| Crystal | Theory | Remark | Segregation energy of the defect from the IrAl lattice interior (negative = trapped at the boundary) [eV] |
|---|---|---|---|
| diffusion of the pair of substitutional Ta and a vacancy on Al sites along the Σ5 (310)[001] symmetric tilt grain boundary in CsCl-type IrAl | r2SCAN | not checked against measurements | -1.20 |